DFT results

- Rb3KRu2O8 (rubidium potassium ruthenium oxide) [P-3m1, No. 164]: r²SCAN mean Ru spin magnetic moment including the spin polarization it induces 2 μ_B
- intermetallic Zn5Ga2Al12 [Immm, No. 71]: r²SCAN interband contribution to ε2 at 3 eV 9.4, interband contribution to ε2 at 5 eV 1.5